Simulation summary

| Formula | Case | Functional | Remark | Harmonic wavenumber of the band's lowest mode [cm-1] | Harmonic wavenumber of the band's highest mode [cm-1] |
|---|---|---|---|---|---|
| (101)-oriented alpha-cristobalite SiO2 with 4.9 Q3 Si-OH surface sites per nm² | band of the antisymmetric Mo-C stretch of C bonded to Mo and O (mixed with the skeletal bend at C bonded to Mo and O; skeletal bend at Mo bonded to five C and O; 3 modes per cell) at the reacting site after the step Mo(CO)6 → Mo(CO)5* + CO, A_cell = 1.6 nm² | r2SCAN+rVV10 | such values missed their lab check in r2SCAN+rVV10; the product may have lower forms; less sure, as it couples to atoms that were held | 366 | 394 |